At the DFT (r2SCAN) level, wurtzite ZnO with Li on 8.33% of the cation sites and Sc on 8.33% of the cation sites (stress-free, one quasi-random Zn40Li4Sc4O48 cell) (remark: not checked against measurements) shows an ε11^S (static, ⊥ c) of 8.75 and a static dielectric constant parallel to c at constant strain, ε∥^S of 11.13.

According to CCSD(T)//PBE0-D3(BJ), the gas-phase reaction SiH2Cl2 → SiH2Cl + Cl has a ΔH_diss(298 K) of the bond of 456.4 kJ mol⁻¹.

According to PBE0-D3(BJ)//ωB97X-D3(BJ), the gas-phase dissociation H2O → OH + H (remark: not checked against measurements) has a dissociation energy at 0 K of 4.87 eV.

At the r2SCAN + SOC + Boltzmann transport with a constant mean free path level, orthorhombic Bi2Pt (r²SCAN geometry, a < b < c setting) (remark: the same calculation in r2SCAN missed its lab check; without dispersion, so weakly bound layers or chains may lie too far apart) shows an ordinary low-field Hall coefficient RH for B ∥ a at 295 K (negative for electrons) of -12.9 ×10⁻¹⁰ m³/C, an ordinary Hall coefficient for B ∥ b and ωcτ ≪ 1 at 295 K (RH < 0 for electrons) of -54.7 ×10⁻¹⁰ m³/C, an ordinary weak-field Hall coefficient at 295 K with the field along the c axis (negative for electron-like carriers) of -27.1 ×10⁻¹⁰ m³/C and an orientationally averaged weak-field ordinary Hall coefficient at 295 K of -31.6 ×10⁻¹⁰ m³/C.

According to DFT (r2SCAN), a Ge atom occupying a N lattice site in wurtzite AlN (μ_tot(q = +1) = 2 μB, μ_tot(q = 0) = 1 μB) (remark: this method missed its lab check) has a (+/0) donor level above the valence band of 1.78 eV and a donor ionization energy (+/0) of 3.12 eV.

According to HISS, an In atom occupying a Si lattice site in 4H-CSi (Si_h site, net magnetic moment 1 μB when the charge is 0 and 0 μB when it is -1) (remark: from an extrapolated curve; such barriers missed their lab check, and real ones can be far lower) has a classical thermal barrier for hole capture from the 1D configuration-coordinate model, starting charge state -1 of 0.05 eV.

At the PBEsol + transition-state theory with r2SCAN vibrations level, Al5W (P6322) (stoichiometric crystal) (remark: the same calculation in r2SCAN missed its lab check on diffusion in compounds; a lower path may exist) shows an Arrhenius activation energy of the c-axis mass-transport diffusion coefficient of complete formula units (not a tracer coefficient) at 300 °C of 4.96 eV, a log10 of the mass-transport (not tracer) diffusion coefficient of whole formula units in cm²/s at 100 °C along the c axis of -65.7, a log10 of the mass-transport (not tracer) diffusion coefficient of whole formula units in cm²/s at 300 °C along the c axis of -42.3 and a log10 of the mass-transport (not tracer) diffusion coefficient of whole formula units in cm²/s at 400 °C along the c axis of -35.9.

At the r2SCAN+rVV10 level, wurtzite Al0.67Sc0.33N with Ca on 6.25% of the cation sites and compensating vacancies on 2.08% of the N sites (stress-free, one quasi-random Al29Sc16Ca3N47 cell) shows a density of 3.334 g cm⁻³, an effective polar phonon frequency normal to the c axis of 569 cm^-1 and an effective polar optical phonon frequency parallel to the c axis of 457 cm^-1.